Simulation summary

At the r²SCAN+rVV10 level, amorphous Hf85Lu9Si6 oxynitride with 50% N (remark: a learned potential made the glass) shows a mean Born charge (Hf) of 4.80 e, a mean Born charge (Lu) of 3.69 e, a mean Born charge (N) of -3.26 e, a mean Born charge (O) of -2.65 e and a mean Born charge (Si) of 3.45 e.

At the hybrid DFT (HSE06) level, a-Al0.68Si0.32O1.66 (remark: a learned potential made the glass) shows a calculated gap with tail states of 5.411 eV.